At the LAK on r2SCAN geometries level, a Zn atom (bonded to 6 O at 2.04 to 2.25 Å) in amorphous In-Ga-Zn oxide (In:Ga:Zn = 1:1:2) (defect-free, quenched sample 3) (remark: such values missed their lab check; a learned potential made the glass) shows a quadrupole coupling C_Q of ⁶⁷Zn of 9.0 MHz.
According to HSE06, N occupying the oxygen site in amorphous 2:2:1 In-Ga-Zn oxide (mean over sites, Fermi level at the conduction band minimum, against ½N2 and ½O2) (remark: a learned potential made the glass; not checked against measurements, and a related check on crystals missed) has a formation energy (charge +1) of 5.62 eV and a formation energy (charge -1) of 3.90 eV.
At the HSE06 on r2SCAN geometries level, interstitial H (charge 0; as H on metal; nearest metals Zn at 1.7 Å, Zn at 1.8 Å, Ga at 2.9 Å, Zn at 3.4 Å and Zn at 3.5 Å) in a-InGaZnO4 obtained at a quenching rate of 3 K ps⁻¹ (remark: not checked against measurements; a learned potential made the glass; this form is never the stable one in HSE06) shows a standard deviation of the whole ESR pattern from In, Ga and H hyperfine splittings of 19.5 mT, a standard deviation of the whole ESR pattern from In, Ga and H hyperfine splittings (without the nucleus that adds most) of 13.7 mT and a participation ratio of the spin (as a share of a cell of about 170 atoms) of 0.035.
According to ωB97M-V//ωB97X-D3(BJ), the gas-phase dissociative electron attachment e⁻ + Rh(EtCp) → Rh⁻ + EtCp (remark: not checked against measurements; an atom's spin-orbit lowering may be too small) has a thermochemical threshold energy at 0 K of 2.22 eV.
At the r2SCAN+rVV10 level, a 5-atom platinum nucleus on the clean MgO(100) surface (not reacted with the substrate) (remark: this method missed its lab check; the program warned about an electronic state; the flat form may be barely stable, or a saddle) shows an energy of the heaped or upright form less the flat-lying form of -2.37 eV.
According to RPBE on rescaled r2SCAN geometries, a freestanding [111]-oriented nanowire, 0.57 nm in diameter, of cubic ruthenium aluminide (RuAl) (space group No. 221) (wire stoichiometry Al5Ru5, 10 atoms in the 1D unit cell, temperature 300 K, axial current flow) (remark: not checked against measurements) has a ballistic conductance (Fermi level shifted by -0.2 eV) of 2.15 G₀, a ballistic conductance (Fermi level shifted by -0.1 eV) of 2.21 G₀, a ballistic conductance (Fermi level shifted by +0.1 eV) of 1.65 G₀ and a ballistic conductance (Fermi level shifted by +0.2 eV) of 3.10 G₀.
According to LAK with a full core hole on r2SCAN geometries, an O atom (neighbours Ga at 1.86 Å (which has 4 O), Zn at 1.99 Å (4 O), In at 2.24 Å (5 O)) in amorphous oxide with a metal composition of In:Ga:Zn = 1:2:1 (quenched structure 3, no defects, broadening of 1 eV, energy axis shifted so the ZnO peak matches experiment) (remark: such values missed their lab check; a learned potential made the glass) has an onset of the O K-edge absorption (where the cross-section reaches 0.25 Mb) of 531.91 eV, a centroid of the O K-edge absorption (over 528 to 548 eV) of 538.04 eV, a peak energy of the O K-edge absorption (1st of 2 peaks) of 534.3 eV and a peak energy of the O K-edge absorption (2nd of 2 peaks) of 538.2 eV.
According to HSE06 on r2SCAN geometries, an O atom (bonded to 2 In and 1 Zn at 1.99 to 2.08 Å) in amorphous oxide with a metal composition of In:Ga:Zn = 2:1:2 (quenched sample no. 3, free of defects) (remark: such values missed their lab check; a learned potential made the glass) has a quadrupole coupling C_Q of ¹⁷O of 4.86 MHz.